Calculated properties

| Formula | System | Method | Remark | Result |
|---|---|---|---|---|
| 5-layer stack of WS2 in AbA BcB CaC AcA BaB stacking | stacking listed bottom to top, anions in uppercase | r²SCAN+rVV10 | not checked against measurements | V_2 − V_1 (mean electrostatic potential at each layer's atoms, layers numbered from the bottom) -46.7 mV; interlayer electron transfer from layer 1 up to layer 2 1.65 ×10¹² cm⁻²; V_3 − V_2 (mean electrostatic potential at each layer's atoms, layers numbered from the bottom) -55.2 mV; interlayer electron transfer from layer 2 up to layer 3 1.70 ×10¹² cm⁻²; V_4 − V_3 (mean electrostatic potential at each layer's atoms, layers numbered from the bottom) -0.3 mV; interlayer electron transfer from layer 3 up to layer 4 0.00 ×10¹² cm⁻² |
| 5-layer stack of WSe2 in AbA CaC AbA BcB CbC stacking | stacking listed bottom to top, anions in uppercase | optB86b-vdW | not checked against measurements | V_2 − V_1 (mean electrostatic potential at each layer's atoms, layers numbered from the bottom) 57.2 mV; V_3 − V_2 (mean electrostatic potential at each layer's atoms, layers numbered from the bottom) -49.4 mV; V_4 − V_3 (mean electrostatic potential at each layer's atoms, layers numbered from the bottom) -50.1 mV; V_5 − V_4 (mean electrostatic potential at each layer's atoms, layers numbered from the bottom) -9.8 mV |
| a 4-layer stack of BN in Ab Ca Ac Cb stacking | sites lettered from the bottom, anions in capitals | HSE06 on r²SCAN+rVV10 geometries | not checked against measurements | V_2 − V_1 (mean electrostatic potential at each layer's atoms, layers numbered from the bottom) -88.5 mV; V_3 − V_2 (mean electrostatic potential at each layer's atoms, layers numbered from the bottom) -0.1 mV; V_4 − V_3 (mean electrostatic potential at each layer's atoms, layers numbered from the bottom) 88.7 mV |
| a 4-layer stack of MoS2 in AbA CaC AcA CaC stacking | sites lettered from the bottom, anions in capitals | rev-vdW-DF2 | not checked against measurements | V_2 − V_1 (mean electrostatic potential at each layer's atoms, layers numbered from the bottom) 69.9 mV; V_3 − V_2 (mean electrostatic potential at each layer's atoms, layers numbered from the bottom) -0.3 mV; V_4 − V_3 (mean electrostatic potential at each layer's atoms, layers numbered from the bottom) -8.7 mV |
| AbA BcB CbC polytype of 3-layer MoSe₂ | stacking listed bottom to top, anions in uppercase | optB86b-vdW | not checked against measurements | V_2 − V_1 (mean electrostatic potential at each layer's atoms, layers numbered from the bottom) -41.2 mV; V_3 − V_2 (mean electrostatic potential at each layer's atoms, layers numbered from the bottom) -10.5 mV |
| 4-layer stack of H-MoTe2 in AbA BaB AbA BaB stacking | stacking listed bottom to top, anions in uppercase | LDA | not checked against measurements | V_2 − V_1 (mean electrostatic potential at each layer's atoms, layers numbered from the bottom) 13.1 mV; V_3 − V_2 (mean electrostatic potential at each layer's atoms, layers numbered from the bottom) 0.0 mV; V_4 − V_3 (mean electrostatic potential at each layer's atoms, layers numbered from the bottom) -13.1 mV |
| a 5-layer stack of InSe in AbbA BccB AbbA BccB AbbA stacking | sites lettered from the bottom, anions in capitals | rev-vdW-DF2 | not checked against measurements | V_2 − V_1 (mean electrostatic potential at each layer's atoms, layers numbered from the bottom) 11.1 mV; V_3 − V_2 (mean electrostatic potential at each layer's atoms, layers numbered from the bottom) 14.4 mV; V_4 − V_3 (mean electrostatic potential at each layer's atoms, layers numbered from the bottom) -14.4 mV; V_5 − V_4 (mean electrostatic potential at each layer's atoms, layers numbered from the bottom) -11.1 mV |